According to the study of doping limits (r2SCAN+rVV10, against HSE06's band edges), As2Se3 (R-3m) has a p-type doping limit above the valence-band top of 0.27 eV.

At the r2SCAN level, Sc6SiSe5 (C2/m) shows a shear modulus of 51 GPa and a Young's modulus of 127 GPa.

At the r2SCAN level, the (131) surface of orthorhombic AgCu4Ca (Cmmm) shows a surface energy of 1.22 J/m2.

According to r2SCAN, monoclinic SnTi3O8 (P2) has a density of 5.07 g/cm³, an energy above competing phases of 23 meV/atom and a cohesive energy of 6.28 eV/atom.

According to HSE06, trigonal Al2Rb2Sb2O7 (P-3m1) has a calculated band gap of 4.64 eV.

According to r2SCAN, the (100) surface of monoclinic In15Cd8AgBr32 (Cm) has a surface energy of 0.10 J/m2.

According to r2SCAN, LuCuIn (P-62m) has a formation energy of -0.46 eV/atom.

According to r2SCAN+U, the oxygen self-interstitial in orthorhombic iron antimonate (Cmmm) has a binding energy of one added O atom of -2.42 eV, a volume that one added O atom takes up of 7.5 Å³, a change of the cell's net moment with one O atom added of 0.00 μB and a size of the change of volume on adding one O atom of 7.45 Å³.

According to the study of a defect (r2SCAN, against HSE06's band edges), interstitial Co in Cd3ZnTe4 (I-42m) has a defect's formation energy in mid-gap, under the growth that favours it of 1.80 eV and an interstitial's formation energy in mid-gap, from its element of 1.80 eV.

At the r2SCAN level, Mo3Re2C (P4132) shows a volume of 13.7 Å³/atom.

According to an optimally tuned hybrid (PBE-based, with a spin-orbit correction), triclinic Pa2Pb2O7 (P1) has a calculated excess of the least direct gap over the band gap, by the optimally tuned hybrid of 0.05 eV.

At the r2SCAN level, a neutral Ag vacancy in Ba4Ag4Si2Te9 (Pbam) shows a change of the net moment by a vacancy of 0.00 μB.

According to r2SCAN+rVV10, the (0001) surface of rhombohedral InSiTe3 (R-3) has an ionization energy of 5.52 eV.

At the r2SCAN level, monoclinic Pd5S2 (C2/c) shows a calculated band gap of 0.00 eV.

At the DD-r2SCANH with spin-orbit coupling level, orthorhombic Cu2RbI3 (Pnma) shows a calculated band gap of 4.35 eV.

At the r2SCAN level, the (01-12) surface of rhombohedral In4Pd10Mn5Sb (R-3m) shows a work function of 4.03 eV.

At the PBEsol level, orthorhombic CaGe (Cmcm) shows a net magnetic moment of 0.00 μB/atom.

According to r2SCAN, monoclinic Sn5Ga2La4 (P2/m) has a volume of 28.6 Å³/atom.

According to the Bethe-Salpeter equation (on r2SCAN's bands), cubic Rb3PSe4 (I-43m) has a binding energy of the lowest singlet exciton by the Bethe-Salpeter equation of 0.882 eV, a height of the first bright exciton above the lowest singlet of 721 meV, a separation of the lowest singlet from the first that isn't dark of 721 meV and a height of the lowest singlet exciton above the lowest triplet of 316.0 meV.

At the r2SCAN+rVV10 level, orthorhombic In4HgSe3 (Pmn21) (remark: with most of the surface rearranged) shows an elongation of the equilibrium shape of 1, a flatness of the equilibrium shape of 1.027, a mean surface energy of the equilibrium shape of 0.36 J/m², a formation energy of a 5 nm particle of -0.282 eV per atom and a sphericity of the equilibrium shape of 0.96.

According to r2SCAN+rVV10, rhombohedral SnSbTe3 (R-3) has a volume of 34.6 Å³/atom.

At the r2SCAN+rVV10 level, cubic Hg12Li (Im-3) shows a volume of 23.9 Å³/atom.

At the r2SCAN level, a neutral oxygen-site vacancy in tetragonal Ti3HfBa4O12 (I4mm) (remark: unsure) shows a change of the net moment by a vacancy of 0.00 μB.

According to r2SCAN, monoclinic PbBa2O3 (P21/c) has a bulk modulus of 52 GPa.

According to r2SCAN, the (131) surface of GdZn3 (Pnma) has a work function of 3.78 eV.

At the HSE06+D3 level, monoclinic AlCdCuTe3 (Cm) shows a net magnetic moment of 0.00 μB/atom.

According to r2SCAN with the RPA's correction, a neutral copper-site vacancy in rhombohedral VCu3Te3Se (R3m) has an energy of a vacancy of Cu with the RPA's correction of 1.06 eV.

According to r2SCAN, tetragonal Zn4Ir (I4/m) has a density of 10.96 g/cm³, an energy above competing phases of 38 meV/atom, a cohesive energy of 2.81 eV/atom and a states at Fermi level of 0.31 per eV per atom.

According to HSEsol, triclinic CdHg8Sr7S16 (P-1) has a net magnetic moment of 0.00 μB/atom.

According to r2SCAN+rVV10, orthorhombic Zn2Rh3Ti (Cmmm) has a volume of 13.5 Å³/atom.

According to PBEsol, the (011) surface of orthorhombic InHf3N (Cmcm) has a work function of 3.83 eV.

According to r2SCAN, the (331) surface of cubic WTa (Fd-3m) has a surface energy of 3.26 J/m2.